Simulation summary

[r2SCAN+rVV10] GaN in the NaCl (B1) structure containing 33.3% zinc and 16.7% tantalum on the metal sites, fully relaxed, single Ga₂₄Zn₁₆Ta₈N₄₈ SQS: Q_Bader(Ga), mean = 1.73 e, Q_Bader(Ta), mean = 2.63 e, Q_Bader(Zn), mean = 1.19 e, Q_Bader(N), mean = -1.70 e
[r2SCAN+rVV10] zinc blende GaN with Mg on 8.33% of the cation sites and O on 8.33% of the anion sites, stress-free, one quasi-random Ga44Mg4N44O4 cell: Q_Bader(Ga), mean = 1.66 e, Q_Bader(Mg), mean = 1.70 e, Q_Bader(O), mean = -1.46 e, Q_Bader(N), mean = -1.68 e
[r2SCAN+rVV10] layered hexagonal phase of GaN with a boron cation fraction of 16.7%, constrained to stay flat, Ga₄₀B₈N₄₈ SQS supercell, one configuration, coherent with wurtzite (0001) at -1% biaxial strain: Q_Bader(Ga), mean = 1.68 e, Q_Bader(B), mean = 2.28 e, Q_Bader(N), mean = -1.78 e
[r2SCAN+rVV10] monoclinic P21/c ZrO₂ with 12.5% cation-site Ga doping and 3.12% of O sites vacant for charge compensation, coherent with the (001) plane of the polar phase at -2% biaxial strain, in its own most stable orientation, one SQS supercell (Zr₂₈Ga₄O₆₂): Q_Bader(Ga), mean = 2.02 e, Q_Bader(Zr), mean = 2.67 e, Q_Bader(O), mean = -1.34 e
[r2SCAN+rVV10] layered hexagonal (held flat) GaN with Nd on 16.7% of the cation sites, stress-free, one quasi-random Ga40Nd8N48 cell: Q_Bader(Ga), mean = 1.64 e, Q_Bader(Nd), mean = 1.90 e, Q_Bader(N), mean = -1.68 e
[r2SCAN+rVV10] GaN in the NaCl (B1) structure containing 16.7% calcium and 16.7% hafnium on the metal sites, fully relaxed, single Ga₃₂Ca₈Hf₈N₄₈ SQS: Q_Bader(Ga), mean = 1.62 e, Q_Bader(Hf), mean = 2.43 e, Q_Bader(Ca), mean = 1.47 e, Q_Bader(N), mean = -1.73 e
[r2SCAN+rVV10] GaN (wurtzite), Sr content 8.33% and Si content 8.33% of cation sites, fully relaxed, single Ga₄₀Sr₄Si₄N₄₈ SQS: Q_Bader(Ga), mean = 1.65 e, Q_Bader(Sr), mean = 1.44 e, Q_Bader(Si), mean = 3.12 e, Q_Bader(N), mean = -1.75 e
[r2SCAN+rVV10] vacancy-compensated Be-substituted B1-GaN (dopant cation fraction 12.5%, 4.17% of N sites empty), fully relaxed, single Ga₄₂Be₆N₄₆ SQS: Q_Bader(Ga), mean = 1.72 e, Q_Bader(Be), mean = 1.73 e, Q_Bader(N), mean = -1.80 e